clean (111) surface of palladium, Cl atom (bonded to 3 Pd of the surface) of reacted HCl (split into Cl (on Pd) and H (on Pd)), surface coverage 0.95 nm⁻² | RPBE ΔSCF on r²SCAN+rVV10 geometries (remark: not checked against measurements; other products may be lower) | Cl 2p3/2 binding energy shift relative to Cl bonded to H in gas-phase HCl (work function of the adsorbate-free surface added) -4.28 eV
β-Ga2O3 (C2/m), N(O)–Zn(Ga), charge +3, at a 4-fold site of Ga and a 3-fold site of O, C1 but nearly Cs symmetry, atom: the defect's N, with 2 O as neighbours | DFT-r2SCAN | O–N–O valence angle 106 deg
gaseous GaMeEt, name: ethyl(methyl)gallium | binary-encounter-Bethe (BEB) theory on G0W0 levels//ωB97X-D3(BJ) (remark: this method missed its lab check) | σ_max (total electron-impact ionization) 13.1 Å²
the reaction Ru(CH2CHCH2)2(cod)* → Ru(CH2CHCH2)(cod)* + CH2CHCH2* on Ru(0001) precovered with 7.5 O per nm², 1.59 nm² cell, cod: 1,5-cyclooctadiene | harmonic transition-state theory on RPBE//rev-vdW-DF2 (remark: any barrier to entering the layer is left out; the saddle is mainly another motion than the bond's breaking; may be too fast, as any rise to the separated fragments isn't counted) | log10 of the unblocked reaction probability per gas-surface encounter at 300 °C (no blocking by the layer) -15.6
the reaction CH3* → CH2* + H* on Si-terminated CoSi2(111) precovered with 5.4 CH3 per nm², 1.12 nm² cell | optB88-vdW//rev-vdW-DF2 (remark: the same calculation in rev-vdW-DF2 missed its lab check on clean surfaces' barriers; the surface itself rearranges; counts from the reactant's rearranged layer) | reverse barrier height, Eb,rev, from products at infinite separation on the surface 0.65 eV | TS energy shift, covered minus clean surface, gas-referenced -0.08 eV
a single Co adatom on Mo(110) with Ta in a quarter of its top layer | DFT-PBEsol (remark: the same calculation in r2SCAN+rVV10 missed its lab check on metal adatoms; functionals disagree on its spin; the added element's arrangement is assumed) | adatom adsorption energy E_ads (gas-phase atom as zero, negative if bound) -5.252 eV
layered hexagonal AlN alloyed with Mg and Si (16.7% and 16.7% of the cation sublattice, respectively), flat layers imposed, on a wurtzite-phase (0001) template at +3% epitaxial strain, single quasirandom Al32Mg8Si8N48 supercell | r²SCAN+rVV10 | average Bader charge per Al atom 2.52 e | average Bader charge per Mg atom 1.70 e | average Bader charge per Si atom 3.16 e | average Bader charge per N atom -2.50 e
RuAl (Pm-3m), vacancy-mediated migration of Cd, occupying the Ru lattice site, associated with a missing Ru atom | optB86b-vdW on r²SCAN geometries (remark: not checked against measurements) | solute–vacancy binding energy (positive = attractive) 0.21 eV
interstitial H in amorphous In-Al-Zn oxide (In:Al:Zn = 3:1:2), mean over sites | HSE06 (relaxed in HSE06) (remark: a learned potential made the glass; not checked against measurements; some of its traps are shallow in r2SCAN, and may ionise in a larger cell) | E_rel of OH next to two trapped electrons (charge -1, hydride taken as zero) -0.59 eV
monoclinic ZrO2 (P21/c), Hf(Zr)–Si(Zr), charge -1, spin 1/2, about C1 symmetry, nucleus: Zr with 7 O at 2.03 to 2.31 Å, 2.93 Å from the atom with the most spin | r²SCAN on HSE06 geometries (remark: the isotropic part lacks core polarization; in a test radical the isotropic part was over 25% off the all-electron value) | Zr-91 spin-dipolar hyperfine constant A_dip (A∥ = A_iso + 2A_dip) -0.67 MHz
hydrolytic cleavage of the silicon–oxygen bond of the low-k organosilicate model compound Si(CH3)(OH)2-OSiH3 by H3O⁺ in aqueous acid, 2 extra explicit H2O, [etchant] = 1 M, associative pathway | PBE0-D3(BJ)/SMD//B3LYP-D4 (remark: this method missed its lab check; the change with temperature is unreliable; probably too high, as the hydronium must stay beside the bond) | decadic logarithm of the Eyring–Polanyi rate per bond in s⁻¹ at 80 °C with etchant at 1 mol dm⁻³ -1.7 | decadic logarithm of the Eyring–Polanyi rate per bond in s⁻¹ at 160 °C with etchant at 1 mol dm⁻³ -0.6
5-atom Sn cluster on the β-Si3N4(10-10) surface with NH2 and NH groups at 4.5 and 4.5 per nm², respectively, unreacted on the surface | rev-vdW-DF2 (remark: the same calculation in r2SCAN+rVV10 missed its lab check) | heaped or upright minus flat-lying energy difference -1.13 eV
Si–N scission reaction between F⁻ and a water-solvated silicon nitride cluster (Si(NH2)2(OH)-NHSiH3), no further explicit solvent waters, etchant at 1 M, associative pathway | ωB97M-V/C-PCM//B3LYP-D4 (remark: this method missed its lab check; with so few waters the barrier may be far off; ωB97M-V's Si-N barriers are far below those from measured etch rates) | Gibbs free energy of activation ΔG‡ at 25 °C for the greatest climb from the reactants or any previously reached minimum 71.2 kJ mol⁻¹ | decadic logarithm of the Eyring–Polanyi rate per bond in s⁻¹ at 25 °C with etchant at 1 mol dm⁻³ 0.3
product complex of the gas-phase protolysis NiCp(NO) + CH3OH → Ni(CH3O)(NO) + CpH, singlet spin state | ωB97X-D3(BJ) (remark: spin-contaminated) | S − ΣS(free reactants) at 298 K, 1 bar -111.3 J/(mol K) | sum of Hirshfeld atomic charges Σq over the fragment from reactant 1 0.22 e | magnitude of the summed atomic spin populations of the first reactant 0.13
non-crystalline In-Zn oxide of metal composition In:Zn = 1:1, Zn atom (bonded to 4 O; 3.65 Å from the defect) at interstitial H (charge -1; as H on metal; nearest metals In at 1.9 Å, Zn at 2.0 Å, In at 2.2 Å, In at 3.0 Å and In at 3.4 Å) | HSE06 on r²SCAN geometries (remark: such values missed their lab check; a learned potential made the glass; usually not the lowest form at this charge; includes a lasting rearrangement of the glass) | C_Q(⁶⁷Zn) 18.7 MHz
wurtzite AlN (P63mc), Ti on Al's site next to Y on Al's site, charge +1, atom: N with 1 Ti at 1.88 Å, 2 Al at 1.89 Å and 1 Y at 2.20 Å, 1.9 Å from the defect | DFT-r2SCAN | N Bader charge q (ground state) -1.98 e | Δq_Bader(N) relative to the pristine bulk 0.42 e
(0001)-oriented wurtzite Al0.67Sc0.33N between short-circuited (001)-oriented VN electrodes, 8-cation-plane alloy slab with ordered zigzag chains of the minor cation, VN in the NaCl structure epitaxially strained to the slab, atomically abrupt contacts, no domain walls | r²SCAN+rVV10 (remark: not checked against measurements; sensitive to spin) | E⊥ in the film (normal to the film plane, negative if opposing P) -4.7 MV/cm
fluorine substituting for oxygen in amorphous indium gallium oxide with In:Ga = 2:1, on a host O site, original nearest neighbours Ga (1.86 Å), Ga (1.94 Å) and In (2.26 Å) | HSE06 (relaxed in HSE06) (remark: a learned potential made the glass; not checked against measurements; one site in one model) | Fermi level, counted upwards from the conduction band minimum, at which the ion takes two electrons and parts into a neutral O vacancy and a distant ion (charge +1) 1.11 eV
aqueous conversion of [Hf(C2H5O2)(OH)5]²⁻ (octahedral, singlet, ligand bound by 1 alcohol O, protonated at alcohol O) to [Hf(C2H4O2)(OH)4]²⁻ (octahedral, singlet, ligand bound by 2 alcohol O), balanced by liquid water; ligand, in any protonation state: ethylene glycol | ωB97M-V/SMD//B3LYP-D4 with 12 explicit outer waters and a learned potential's vibrations (remark: not checked against measurements; unsure by about 10 kJ/mol) | standard Gibbs free energy change at 25 °C 8.0 kJ mol⁻¹
non-crystalline In-Ga oxide of metal composition In:Ga = 1:1, O atom (bonded to 2 In and 1 Ga at 1.91 to 2.13 Å), no defects, quench #5 | LAK on r²SCAN geometries (remark: such values missed their lab check; a learned potential made the glass) | C_Q (e²qQ/h) of ¹⁷O 5.63 MHz
freestanding (0001)-oriented α-Al2O3 (corundum structure, R-3c) film 7 cation layers thick, Miller indices w.r.t. a = 4.8, b = 4.8, c = 13.0 Å, 2 by 2 supercell, clean, 1 V_O and 2 Mg_Al per 78 Å², dopants in the outermost cation plane | r²SCAN+rVV10 (remark: this method missed its lab check) | segregation energy relative to the film centre, negative if favourable -0.543 eV per Mg
bare cubic TaN(100), distorted, C atom (bonded to F and 2 C, and to Ta of the surface) of intact adsorbed hexafluorobutadiene, coverage 0.65 per nm² | PBEsol ΔSCF on r²SCAN+rVV10 geometries (remark: not checked against measurements; the thin slab distorts; the surface is metastable, as it has a lower form; the slab is probably too thin, so it may be 0.4 eV off; at best metastable, as a reacted form is lower) | core-level C 1s binding-energy shift (relative to C bonded to 2 C and F in gaseous C4F6, after adding the adsorbate-free surface's work function) -3.71 eV
hydroxylated wurtzite ZnO(0001) with 5.6 bridging OH/nm², reaction OH* + NH3 → NH2* + H2O (surface group's replacement), A = 1.08 nm² per surface cell | r²SCAN+rVV10 (remark: the polar slab has an unscreened field) | difference in zero-point energy between the transition state and the adsorbed state -0.07 eV | change in the transition-state energy on including ZPE, versus separated reactants 0.05 eV | ZPE(adsorbed state before reaction) − ZPE(separated reactants) 0.11 eV
CH2C(CH2)NCHC* → CH2C(CH2)N* + CHC* on Si-terminated NiSi2(111) with 15.6 preadsorbed Si atoms/nm², in-plane cell area 1.15 nm² | optB88-vdW//rev-vdW-DF2 (remark: the same calculation in rev-vdW-DF2 missed its lab check on clean surfaces' barriers; the surface itself rearranges; the barrier may be too high, as the path starts above the reactants' lowest state) | activation energy from the adsorbed reactant 1.25 eV